{"compound": "monoclinic CdAg₂SiTeSe₃", "space_group": "Cm", "system": "Cu on the Cd site", "method": "the study of a defect (r²SCAN+rVV10, against HSE06's band edges)", "formation energy of the defect with the Fermi level at mid-gap, under growth conditions that favour it [eV]": 0.15}
{"compound": "rhombohedral scandium oxide", "space_group": "R3̄c", "system": "Ag interstitial", "method": "the study of a defect (r²SCAN, against HSE06's band edges)", "formation energy of the defect with the Fermi level at mid-gap, under growth conditions that favour it [eV]": 4.39, "interstitial incorporation energy of silver from its elemental phase, with the Fermi level at the centre of the band gap [eV]": 4.39}
{"compound": "tetragonal CdHg₂MgSe₄", "space_group": "I4̄2m", "system": "K interstitial", "method": "the study of a defect (r²SCAN+rVV10, against HSE06's band edges)", "formation energy of the defect with the Fermi level at mid-gap, under growth conditions that favour it [eV]": 1.16, "interstitial E_f at EF = Eg/2 (elemental chemical potential) [eV]": -0.99}
{"compound": "β-Si3N4", "space_group": "P63/m", "system": "interstitial Mg", "method": "the study of a defect (r²SCAN, against HSE06's band edges)", "formation energy of the defect with the Fermi level at mid-gap, under growth conditions that favour it [eV]": 3.12, "interstitial E_f at EF = Eg/2 (elemental chemical potential) [eV]": 2.14}
{"compound": "cubic BeCd₃Se₄", "space_group": "P4̄3m", "system": "Si on the Se site", "method": "the study of a defect (r²SCAN+rVV10, against HSE06's band edges, with one trapped carrier's self-interaction removed)", "formation energy of the defect with the Fermi level at mid-gap, under growth conditions that favour it [eV]": 2.57}
{"compound": "zinc-blende ZnSe", "space_group": "F4̄3m", "system": "H interstitial", "method": "the study of a defect (r²SCAN, against HSE06's band edges)", "formation energy of the defect with the Fermi level at mid-gap, under growth conditions that favour it [eV]": 2.05}
{"compound": "MgSiO3", "space_group": "Pbcn", "system": "interstitial Ge", "method": "the study of a defect (r²SCAN, against HSE06's band edges)", "formation energy of the defect with the Fermi level at mid-gap, under growth conditions that favour it [eV]": 4.26, "interstitial E_f at EF = Eg/2 (elemental chemical potential) [eV]": 4.26}
{"compound": "rhombohedral ordered ZnSe₀.₂₅S₀.₇₅", "space_group": "R3m", "system": "Cu interstitial", "method": "the study of a defect (r²SCAN, against HSE06's band edges)", "formation energy of the defect with the Fermi level at mid-gap, under growth conditions that favour it [eV]": 1.55, "interstitial E_f at EF = Eg/2 (elemental chemical potential) [eV]": 1.55}